First-principles data

| Formula | Case | Functional | Remark | Centre energy of the second-lowest minority-spin Mo d band in the conduction band relative to Ev [eV] | Energy of the bottom of the second-lowest minority-spin molybdenum d level in the conduction band above the valence-band maximum [eV] | top of the second-lowest minority-spin d level of Mo in the conduction band relative to EV [eV] | Electron occupancy of the next-to-lowest minority-spin Mo d level lying in the conduction band [%] | Mo share of the second-lowest minority-spin Mo d level in the conduction band [%] |
|---|---|---|---|---|---|---|---|---|
| rutile GeO2 (P42/mnm) with Mo on 6.25% of the Ge sites (2.2×10²¹ cm⁻³) | periodic array of neutral dopants, at the undoped r2SCAN lattice, no spin-orbit coupling | LAK on r2SCAN geometries | not checked against measurements | 4.47 | 4.35 | 4.57 | 0.0 | 70 |